Ca5Po4Se (Immm) by r²SCAN+rVV10 => shortest Ca–Se bond length 3.03 angstrom, shortest Ca–Po bond length 3.18 angstrom
RbCaCeCl6 (P-31c) by r²SCAN+U => shortest Ca–Cl bond length 2.74 angstrom, shortest Ce–Cl bond length 2.77 angstrom, shortest Rb–Cl bond length 3.32 angstrom
PaTbSr₂P₄ (P2/m) by r²SCAN+rVV10 => shortest Pa–P bond length 2.75 angstrom, shortest Tb–P bond length 2.85 angstrom, shortest Sr–P bond length 3.04 angstrom
Co5GaAl2B2 (P4/mbm) by DFT-r2SCAN => shortest Co–B bond length 1.99 angstrom, shortest Co–Ga bond length 2.39 angstrom, shortest Al–B bond length 2.41 angstrom